W diffusion along the Σ13 (431)[-111] symmetric tilt grain boundary in bcc Mo
functional: GGA-PBEsol
remark: the same calculation in r2SCAN missed its lab check
Ea along [-111], with any defect formation energy included: 2.87 eV
Ea along [2-57], with any defect formation energy included: 2.87 eV
change in diffusion activation energy from bulk to boundary (direction of lowest activation energy): -1.60 eV
effective boundary activation energy with segregation, Qgb + E_seg, minus the bulk activation energy (lowest-Q direction): -1.59 eV

diffusion of niobium in bulk iridium
functional: GGA-PBEsol
remark: the same calculation in r2SCAN missed its lab check
Qd, including any defect formation: 4.72 eV

C diffusion along the Σ13 (31-40)[0001] symmetric tilt grain boundary in hcp Ru
functional: r²SCAN
remark: this method missed its lab check
Ea along [0001], with any defect formation energy included: 0.74 eV
Ea along [5-720], with any defect formation energy included: 1.79 eV
change in diffusion activation energy from bulk to boundary (direction of lowest activation energy): -0.72 eV
effective boundary activation energy with segregation, Qgb + E_seg, minus the bulk activation energy (lowest-Q direction): -1.94 eV

Co diffusion along the Σ5 (210)[001] symmetric tilt grain boundary in fcc Cu
functional: r²SCAN
remark: this method missed its lab check
Ea along [001], with any defect formation energy included: 0.85 eV
Ea along [1-20], with any defect formation energy included: 0.85 eV
change in diffusion activation energy from bulk to boundary (direction of lowest activation energy): -1.14 eV
effective boundary activation energy with segregation, Qgb + E_seg, minus the bulk activation energy (lowest-Q direction): -1.14 eV

Cl diffusion along the coincidence interface of Rh(111) with Ti-terminated TiN(111), matched at 16:13 surface cells, rotated by 13.9°, TiN strained by -0.4% and -0.4%
functional: r²SCAN
remark: this method missed its lab check; an idealized interface
Ea along [-101], with any defect formation energy included: 2.87 eV
Ea along [1-21], with any defect formation energy included: 2.87 eV
change in diffusion activation energy from bulk to boundary (direction of lowest activation energy): 0.14 eV
effective boundary activation energy with segregation, Qgb + E_seg, minus the bulk activation energy (lowest-Q direction): -0.84 eV

diffusion of oxygen along the Σ3 (111)[1-10] symmetrical tilt grain boundary in body-centered cubic tungsten
functional: GGA-PBEsol
remark: the same calculation in r2SCAN missed its lab check
Ea along [1-10], with any defect formation energy included: 1.61 eV
Ea along [11-2], with any defect formation energy included: 1.61 eV
change in diffusion activation energy from bulk to boundary (direction of lowest activation energy): 1.41 eV
effective boundary activation energy with segregation, Qgb + E_seg, minus the bulk activation energy (lowest-Q direction): -2.15 eV

Au self-diffusion along the Σ5 (001) twist grain boundary in fcc Au
functional: RPBE
remark: the same calculation in r2SCAN missed its lab check
Ea along [310], with any defect formation energy included: 0.36 eV
Ea along [-130], with any defect formation energy included: 0.34 eV

H diffusion along the Si-terminated 3C-SiC(111)/Cu(111) coincidence interface, 13:9 lattice match, 13.9° rotation, strains of -1.4% and -1.4% in SiC
functional: r²SCAN
remark: this method missed its lab check; an idealized interface
Ea along [-101], with any defect formation energy included: 0.39 eV
Ea along [1-21], with any defect formation energy included: 0.39 eV
change in diffusion activation energy from bulk to boundary (direction of lowest activation energy): 0.03 eV
effective boundary activation energy with segregation, Qgb + E_seg, minus the bulk activation energy (lowest-Q direction): -0.12 eV

O diffusing along a symmetric Σ5 (210)[001] tilt boundary in BCC niobium
functional: GGA-PBEsol
remark: the same calculation in r2SCAN missed its lab check
Ea along [001], with any defect formation energy included: 1.07 eV
Ea along [1-20], with any defect formation energy included: 1.58 eV
change in diffusion activation energy from bulk to boundary (direction of lowest activation energy): -0.01 eV
effective boundary activation energy with segregation, Qgb + E_seg, minus the bulk activation energy (lowest-Q direction): -0.49 eV

Ga diffusion along the Cu(111)/N-terminated TiN(111) coincidence interface, 4:3 lattice match, 30° rotation, strains of -2.4% and -2.4% in TiN
functional: RPBE
remark: the same calculation in r2SCAN missed its lab check; an idealized interface
Ea along [-101], with any defect formation energy included: 0.56 eV
Ea along [1-21], with any defect formation energy included: 0.56 eV
change in diffusion activation energy from bulk to boundary (direction of lowest activation energy): -1.06 eV
effective boundary activation energy with segregation, Qgb + E_seg, minus the bulk activation energy (lowest-Q direction): -1.06 eV

H diffusion along the Σ11 (113)[1-10] symmetric tilt grain boundary in fcc Ag
functional: GGA-PBEsol
remark: the same calculation in r2SCAN missed its lab check
Ea along [1-10], with any defect formation energy included: 0.20 eV
Ea along [33-2], with any defect formation energy included: 0.25 eV
change in diffusion activation energy from bulk to boundary (direction of lowest activation energy): -0.05 eV
effective boundary activation energy with segregation, Qgb + E_seg, minus the bulk activation energy (lowest-Q direction): -0.14 eV

Ru diffusion along the coincident-site Cu(111)/TaN(0001) heterointerface (N-terminated, WC-type TaN), 4:3 lattice match, 30° rotation, strains of -0.6% and -0.6% in TaN
functional: GGA-PBEsol
remark: the same calculation in r2SCAN missed its lab check; an idealized interface
Ea along [-101], with any defect formation energy included: 1.91 eV
Ea along [1-21], with any defect formation energy included: 1.91 eV
change in diffusion activation energy from bulk to boundary (direction of lowest activation energy): -0.65 eV
effective boundary activation energy with segregation, Qgb + E_seg, minus the bulk activation energy (lowest-Q direction): -0.96 eV

Co diffusion along the coincidence interface of Ru(0001) with Si-terminated 3C-SiC(111), matched at 4:3 surface cells, rotated by 30°, SiC strained by 1.4% and 1.4%
functional: r²SCAN
remark: this method missed its lab check; an idealized interface
Ea along [2-1-10], with any defect formation energy included: 3.09 eV
Ea along [01-10], with any defect formation energy included: 3.09 eV
change in diffusion activation energy from bulk to boundary (direction of lowest activation energy): -1.71 eV
effective boundary activation energy with segregation, Qgb + E_seg, minus the bulk activation energy (lowest-Q direction): -2.07 eV

P diffusion along the coincidence interface of Cu(111) with β-Si3N4(0001), matched at 9:1 surface cells, rotated by 0°, Si3N4 strained by -0.3% and -0.3%
functional: r²SCAN
remark: this method missed its lab check; an idealized interface
Ea along [-101], with any defect formation energy included: 1.60 eV
Ea along [1-21], with any defect formation energy included: 1.60 eV

diffusion of aluminum in bulk rhodium
functional: GGA-PBEsol
remark: the same calculation in r2SCAN missed its lab check
Qd, including any defect formation: 3.81 eV

F diffusion along the coincidence interface of Ir(111) with O-terminated α-quartz SiO2(0001), matched at 13:4 surface cells, rotated by 13.9°, SiO2 strained by -0.4% and -0.4%
functional: GGA-PBEsol
remark: the same calculation in r2SCAN missed its lab check; an idealized interface; metastable, as the host can rebuild around the defect; some host atoms leave their sites in the lowest form; the defect probably lies lower away from the interface
Ea along [-101], with any defect formation energy included: 1.35 eV
Ea along [1-21], with any defect formation energy included: 1.35 eV
change in diffusion activation energy from bulk to boundary (direction of lowest activation energy): -1.92 eV
effective boundary activation energy with segregation, Qgb + E_seg, minus the bulk activation energy (lowest-Q direction): -6.08 eV

Mn diffusion along the coincidence interface of Cu(111) with bcc Ta(110), 14:10 surface unit cells, twist angle 10.2°, in-plane strain in Ta of 3.1% and -2.7%
functional: RPBE
remark: the same calculation in r2SCAN missed its lab check; an idealized interface; may depend on the cell's width
Ea along [-101], with any defect formation energy included: 1.49 eV
Ea along [1-21], with any defect formation energy included: 1.49 eV
change in diffusion activation energy from bulk to boundary (direction of lowest activation energy): -0.16 eV
effective boundary activation energy with segregation, Qgb + E_seg, minus the bulk activation energy (lowest-Q direction): -0.27 eV

H migration along the Σ5 (210)[001] symmetric tilt grain boundary in fcc Al
functional: GGA-PBEsol
remark: the same calculation in r2SCAN missed its lab check
Ea along [001], with any defect formation energy included: 0.26 eV
Ea along [1-20], with any defect formation energy included: 0.26 eV
change in diffusion activation energy from bulk to boundary (direction of lowest activation energy): 0.09 eV
effective boundary activation energy with segregation, Qgb + E_seg, minus the bulk activation energy (lowest-Q direction): -0.21 eV

O diffusion along the coincidence interface of Ru(0001) with TiN(001), 16:11 lattice match, 4.3° rotation, strains of 3.1% and -0.2% in TiN
functional: r²SCAN
remark: this method missed its lab check; an idealized interface
Ea along [2-1-10], with any defect formation energy included: 1.84 eV
Ea along [01-10], with any defect formation energy included: 1.84 eV
change in diffusion activation energy from bulk to boundary (direction of lowest activation energy): 0.71 eV
effective boundary activation energy with segregation, Qgb + E_seg, minus the bulk activation energy (lowest-Q direction): -1.62 eV

C diffusion along the coherent interface of Cu(111) with two sheets of h-BN, matched at 1:1 surface cells, rotated by 0°, BN strained by 0.7% and 0.7%
functional: rev-vdW-DF2
remark: the same calculation in r2SCAN missed its lab check; an idealized interface
Ea along [-101], with any defect formation energy included: 0.33 eV
Ea along [1-21], with any defect formation energy included: 0.33 eV
change in diffusion activation energy from bulk to boundary (direction of lowest activation energy): -0.75 eV
effective boundary activation energy with segregation, Qgb + E_seg, minus the bulk activation energy (lowest-Q direction): -0.96 eV

O diffusion along the coincidence interface of Ir(111) with bcc Ta(110), 6:5 surface unit cells, twist angle 19.5°, in-plane strain in Ta of 0.8% and -1.3%
functional: GGA-PBEsol
remark: the same calculation in r2SCAN missed its lab check; an idealized interface; metastable, as the host can rebuild around the defect; the defect probably lies lower away from the interface
Ea along [-101], with any defect formation energy included: 0.07 eV
Ea along [1-21], with any defect formation energy included: 3.75 eV
change in diffusion activation energy from bulk to boundary (direction of lowest activation energy): -2.58 eV
effective boundary activation energy with segregation, Qgb + E_seg, minus the bulk activation energy (lowest-Q direction): -5.75 eV

aluminum diffusion along the CSL heterointerface of Rh(111) and β-phase Si3N4(0001), 25:3 lattice match, 30° rotation, strains of 2% and 2% in Si3N4
functional: RPBE
remark: the same calculation in r2SCAN missed its lab check; an idealized interface
Ea along [-101], with any defect formation energy included: 2.42 eV
Ea along [1-21], with any defect formation energy included: 2.42 eV
change in diffusion activation energy from bulk to boundary (direction of lowest activation energy): -0.79 eV
effective boundary activation energy with segregation, Qgb + E_seg, minus the bulk activation energy (lowest-Q direction): -1.15 eV

O diffusion along the coincidence interface of Ir(111) with TiN(001), 16:11 lattice match, 4.3° rotation, strains of 3.6% and 0.3% in TiN
functional: RPBE
remark: the same calculation in r2SCAN missed its lab check; an idealized interface
Ea along [-101], with any defect formation energy included: 1.63 eV
Ea along [1-21], with any defect formation energy included: 1.63 eV
change in diffusion activation energy from bulk to boundary (direction of lowest activation energy): -1.00 eV
effective boundary activation energy with segregation, Qgb + E_seg, minus the bulk activation energy (lowest-Q direction): -3.44 eV